compound; space group; case; theory; result
VTaSe5; C2/m; -; PBEsol; "average DOS within approximately ±0.4 eV of the Fermi level 0.592 states/eV per atom; spin polarization near the Fermi level 10.55 %; largest atomic spin magnetic moment 0.474 μ_B"
Sn6Re6Lu; P6/mmm; (0001) plane strained biaxially by +1.2%; PBEsol; "average DOS within approximately ±0.4 eV of the Fermi level 0.870 states/eV per atom; average in-plane normal stress (+ tensile, − compressive) 4.128 GPa"